DFT results

Q: What does PBE give for tetragonal K3Na2Br5 (I4/mmm, no. 139)?
A: The unit cell dimension a is 4.595 angstrom, the cell length c is 32.18 angstrom, the mass density is 2.751 g/cc and the mean distance to the closest neighbouring atom is 3.162 angstrom.

Q: What does PBEsol give for tetragonal CdSiSb2 (P4/mmm, no. 123) (remark: without LO-TO splitting)?
A: The ω_max(Γ) is 138 cm^-1.

Task: estimate the PBEsol result for tetragonal Al4PAs3 (P-4m2, no. 115).
Answer: conduction-band effective mass 0.30 m0

Task: estimate the r2SCAN result for rhombohedral RuCo (R-3m, no. 166).
Answer: electronic density of states near the Fermi level (within about 0.2 eV) 1.244 states/eV per atom, mean magnitude of the group velocity on the Fermi surface 4.068 10⁵ m/s, spin polarization near EF -9.72 % and largest local spin magnetic moment μ_spin 1.857 μB

Task: estimate the LDA result for orthorhombic NiSb2 (Pnnm, no. 58) ((010) biaxial strain, ε∥ = -1.5%, ε⊥ = 0).
Answer: calculated energy band gap 0.0 eV

Q: What does AM05 give for wurtzite InAs (remark: doubtful)?
A: The elastic stiffness coefficient c44 is 21.79 GPa, the ν_VRH is 0.289, the Vickers hardness HV from an empirical formula is 3.947 GPa, the aggregate compressional wave velocity VP is 3.989 km/s, the transverse acoustic velocity vT in polycrystalline form is 2.171 km/s and the Debye temperature from elastic constants is 236.3 K.
Experiment gives InAs (F-43m) a Poisson's ratio of 0.28 (polycrystal), a longitudinal speed of sound of 4.28 km/s, a transverse speed of sound of 2.35 km/s and a Debye temperature of 249 K (bulk value). Experiment gives InAs (zinc blende, F-43m) a microindentation hardness of 330 kgf/mm² (20 g load, PMT-3 microhardness tester).

Task: estimate the PBEsol result for monoclinic Ga3AlP3As (Cm, no. 8) (+1.5% [010] uniaxial strain).
Answer: V/N 21 Å³ per atom

Q: What does r2SCAN+rVV10 give for trigonal Fe6SnGe2Si3 (P3m1, no. 156)?
A: The magnetization M is 0.9 Bohr magnetons per atom.

Task: estimate the vdW-DF-cx result for orthorhombic HfSn3O8 (Pmm2, no. 25) (lattice parameters set to HfZr3O8 values) (remark: doubtful).
Answer: harmonic mean of the directional hole effective masses 1.957 m0

Q: What does PBE give for β-Ag2Te (P21/c, no. 14) (+0.8% isotropic strain within the (010) plane)?
A: The strain energy is 0.823 meV per atom and the mean in-plane stress (negative in compression) is 0.709 GPa.

Q: What does r2SCAN+rVV10 give for rocksalt CsF (under an applied pressure of 3 GPa)?
A: The harmonic mean of the directional hole effective masses is 1.580 m0.

Task: estimate the PET-OMat-S (machine-learned potential) result for hexagonal BaZrNi10 (P6/mmm, no. 191).
Answer: ΔEf 0.0 eV/atom